First-principles data

1. β-Si3N4(10-10) with 4.5 NH2 and 4.5 NH per nm², band of the rock of NH2 bonded to Si (one mode per cell) at the reacting site after the step N-H* + SiMe3(NMe2) → N-SiMe3* + HNMe2, 1.3 nm² cell: r²SCAN+rVV10 (remark: such values missed their lab check in r2SCAN+rVV10; the product may have lower forms) harmonic normal-mode frequency 934 1/cm, harmonic wavenumber after deuteration (H → D) 743 1/cm
2. HfSiO4 (I4_1/amd), Ti substitutional on Hf paired with a H interstitial (Ti(Hf)–H(i)), charge 0, C1 symmetry, local vibrational mode: the highest of 3, mainly a stretch of O-H: r2SCAN meta-GGA mode frequency (harmonic) 3400 1/cm, harmonic wavenumber with deuterium substituted for the hydrogen atom of the defect 2474 1/cm, ¹⁸O-labelled mode wavenumber in the harmonic approximation (label replacing one ¹⁶O at 0.98 Å from the H of the defect) 3389 1/cm
3. 2H-WSe2, N substitutional on Se (N(Se)), 2H polytype, at the measured lattice, charge 0, C3v symmetry, local vibrational mode: the highest of 3: HSE06 hybrid DFT mode frequency (harmonic) 600 1/cm
4. (101) surface of α-cristobalite SiO2 with 4.9 Q³ silanols/nm², band of the bend of OH bonded to Ru and Si (one mode per cell) at the reacting site after the step O-Ru(C5H5)* + H2O → O-Ru(OH)* + CpH (earlier: RuCp2 binds at O-H and loses Cp as CpH), 1.6 nm² supercell: r²SCAN+rVV10 (remark: such values missed their lab check in r2SCAN+rVV10; the product may have lower forms) harmonic normal-mode frequency 956 1/cm
5. rutile GeO2 (P42/mnm), Al on Ge's site next to N on O's site, charge +4, C1 symmetry, local vibrational mode: the highest of 4 found about its light atoms: RPBE at r²SCAN's lattice (remark: its lab check passed, but had no case like this; the defect has a further local mode, which wasn't calculated; further local modes may be missing) mode frequency (harmonic) 1213 1/cm
6. 2H-MoS2 (P6_3/mmc), F substitutional on S paired with a H interstitial (F(S)–H(i)), 2H polytype, at the measured lattice, charge -1, Cs symmetry, local vibrational mode: the 4th highest of 4, in a phonon gap: r2SCAN meta-GGA (remark: its lab check passed, but had no case like this) mode frequency (harmonic) 257 1/cm
7. amorphous InGaZnO4 with 6.9 OH/nm², band of the Ga-O stretch of OH bonded to Ga (one mode per cell) at the reacting site after the step O-Si(SiCl3)Cl2* + H2O → O-Si(SiCl3)Cl(OH)* + HCl (earlier: Si2Cl6 binds at O-H and loses Cl as HCl; SiCl3 = trichlorosilyl), 1.2 nm² supercell: DFT (PBEsol) (remark: such values missed their lab check in r2SCAN+rVV10; one small patch, and a learned potential made the glass; another conformer than in r2SCAN+rVV10; the product may have lower forms) harmonic normal-mode frequency 565 1/cm
8. Ru(0001) + 1/4 ML O (hcp hollows, 2×2), band of the antisymmetric Ru-C stretch of CH bonded to two C and Ru (mixed with the skeletal bend at CH bonded to two C and Ru; the higher in wavenumber of 2 such; one mode per cell) at the reacting site after the step RuCp2 → C10H9Ru* + H* (RuCp2 dissociates at a C-H bond of a ring), 1.0 nm² supercell: r²SCAN+rVV10 (remark: such values missed their lab check in r2SCAN+rVV10; the product may have lower forms) harmonic normal-mode frequency 463 1/cm, harmonic wavenumber after deuteration (H → D) 444 1/cm
9. monoclinic ZrO2, C substitutional on O paired with a N substitutional on O (C(O)–N(O)), charge +2, at a 3-fold site of O, C1 symmetry, local vibrational mode: the only one, mainly a stretch of N-C: RPBE at r²SCAN's lattice (remark: its lab check passed, but had no case like this) mode frequency (harmonic) 1701 1/cm
10. ZB InP, N substitutional on P paired with a S substitutional on P (N(P)–S(P)), charge +1, Cs symmetry, local vibrational mode: the 3rd highest of 3: RPBE at r²SCAN's lattice harmonic frequency calculated in the 64-atom host supercell with one k-point 408 1/cm
11. (0001)-oriented hexagonal La2O3 with a hydroxylated surface (OH coverage: 10.0 nm⁻²), band of the Hf-O stretch of O bonded to Hf and three La (mixed with the La-O stretch of O bonded to Hf and three La; one mode per cell) at the reacting site before the step O-H* + O-HfCl3* → (O)2HfCl2* + HCl (earlier: HfCl4 binds at O-H and loses Cl as HCl), 1.2 nm² supercell: DFT (PBEsol) (remark: such values missed their lab check in r2SCAN+rVV10; one of several forms of this termination) harmonic normal-mode frequency 637 1/cm
12. zinc-blende ZnS(110), with one H2S for each top Zn, a third of them split into SH and H, band of the S-H stretch of weakly hydrogen-bonded SH bonded to Si and Zn (one mode per cell) at the reacting site after the step S-H* + SiMe3(NMe2) → S-SiMe3* + HNMe2, 1.2 nm² cell: DFT (PBEsol) (remark: the product may have lower forms) harmonic normal-mode frequency 2395 1/cm
13. fluorite CaF2, F self-interstitial paired with a H interstitial (F(i)–H(i)), charge 0, C3v symmetry, local vibrational mode: the 3rd highest of 4: PBEsol at r²SCAN's lattice mode frequency (harmonic) 538 1/cm
14. clean Mo(110), band of the C-C stretch of CH bonded to two C and Ru (the lower in wavenumber of 2 such; one mode per cell) at the reacting site after the step RuCp2 → Ru(C5H5)* + C5H5*, 1.1 nm² supercell: r²SCAN+rVV10 (remark: such values missed their lab check in r2SCAN+rVV10; the product may have lower forms) harmonic normal-mode frequency 1131 1/cm, harmonic wavenumber after deuteration (H → D) 1073 1/cm
15. bare Rh(111), band of the rock of CH3 bonded to C (mixed with the wag of CH2 bonded to C and Zn; the 2nd highest in wavenumber of 4 such; one mode per cell) at the reacting site after the step ZnEt2 → ZnEt* + Et*, 1.0 nm² cell: r²SCAN+rVV10 (remark: such values missed their lab check in r2SCAN+rVV10; the product may have lower forms) harmonic normal-mode frequency 1134 1/cm, harmonic wavenumber after deuteration (H → D) 935 1/cm
16. zinc-blende GaAs, Cu substitutional on Ga paired with a Si substitutional on Ga (Cu(Ga)–Si(Ga)), charge -1, Cs symmetry, local vibrational mode: the 2nd highest of 3: RPBE at r²SCAN's lattice harmonic frequency calculated in the 64-atom host supercell with one k-point 364 1/cm
17. otherwise hydrogen-terminated Si(110) surface, band of the scissor of PH2 bonded to Ge (one mode per cell) at the reacting site after the step PH3(g) → PH2* + H* (at two bonded surface atoms (bare Ge and bare Ge)), 1.3 nm² supercell: rev-vdW-DF2 (remark: the product may have lower forms) harmonic normal-mode frequency 1051 1/cm
18. rutile SnO2 (P4_2/mnm), Ga substitutional on Sn paired with a N substitutional on O (Ga(Sn)–N(O)), charge +4, C1 symmetry, local vibrational mode: the highest of 4 found about its light atoms: HSE06 at r²SCAN's lattice (remark: its lab check passed, but had no case like this) mode frequency (harmonic) 1373 1/cm
19. MgO (Fm-3m), Ga on Mg's site next to interstitial H, charge 0, C3v symmetry, local vibrational mode: the highest of 2, mainly a stretch of Ga-H: PBEsol at r²SCAN's lattice mode frequency (harmonic) 2252 1/cm
20. 4H-SiC (P6_3mc), Mg substitutional on Si paired with a S substitutional on C (Mg(Si)–S(C)), 4H polytype, charge 0, C3v symmetry, local vibrational mode: the 3rd highest of 3, mostly of atoms other than the defect's Mg, in a phonon gap: HSE06 at r²SCAN's lattice (remark: its lab check passed, but had no case like this) mode frequency (harmonic) 698 1/cm
21. wurtzite AlN (P63mc), B on Al's site next to Zr on Al's site, charge +1, C1 symmetry, local vibrational mode: the 2nd highest of 3 found about its light atoms, mostly of atoms other than the defect's B, in a phonon gap: RPBE at r²SCAN's lattice (remark: its lab check passed, but had no case like this; the structure may be metastable in r2SCAN; the defect has a further local mode, which wasn't calculated) mode frequency (harmonic) 599 1/cm
22. wurtzite GaN (P6_3mc), Si substitutional on Ga paired with a missing Ga atom (Si(Ga)–v(Ga)), charge 0, C1 symmetry, local vibrational mode: the 2nd highest of 7, mostly of atoms other than the defect's Si: PBEsol at r²SCAN's lattice (remark: the ground state's spin is unsure; may lie within the host's longitudinal optical band) mode frequency (harmonic) 739 1/cm
23. hydroxylated m-HfO2(001) with 7.6 bridging OH/nm², gain peak (mostly the O-H stretch of hydrogen-bonded OH bonded to two Hf; the lower in wavenumber of 2 such) in the infrared difference spectrum (after less before, reacting groups only, field normal to the surface, 20 cm-1 line width) of the step O-H* + MoO2Cl2 → O-MoO2Cl* + HCl, 1.1 nm² supercell: r²SCAN+rVV10 (remark: such values missed their lab check in r2SCAN+rVV10; the product may have lower forms) harmonic normal-mode frequency 3025 1/cm
24. clean Ir(111), band of the Ir-C stretch of CH3 bonded to Ir (one mode per cell) at the reacting site before the step Me* → CH2* + H* (earlier: Me is adsorbed alone), 1.0 nm² supercell: r²SCAN+rVV10 (remark: such values missed their lab check in r2SCAN+rVV10) harmonic normal-mode frequency 511 1/cm, harmonic wavenumber after deuteration (H → D) 474 1/cm